Simulation summary

* Li3Ce2MnSe6 (space group C2/m): HSE06 hybrid DFT computed band gap 1.2 eV
* CsRbAlF6 (space group P3m1, #156): HSE06 hybrid DFT sizes of the largest moments within atomic spheres (F) 0.19 μB